First-principles data

gallium arsenide in F-43m, substitutional O on the As site at the Ga-core 90° Shockley partial, Burgers vector 1/6⟨112⟩, line along ⟨110⟩, glide plane (111), core structure: glide set, with the double-period reconstruction, one defect per 16.0 Å of line
functional: r2SCAN
remark: not checked against measurements; includes the potential of a charged line, which depends on the cell
(+1/-1) transition level above the bulk valence band maximum for the defect at the dislocation core: 0.75 eV

silicon in Fd-3m, Au substituting for Si at the Lomer dislocation, Burgers vector 1/2⟨110⟩, line along ⟨110⟩, glide plane (001), core structure: 5/7 ring, one defect per 15.4 Å of line
functional: HSE06 on r2SCAN geometries
remark: not checked against measurements; the crystal between the cell's cores is strongly sheared
ε(0/-1) − E_VBM in the bulk: 0.67 eV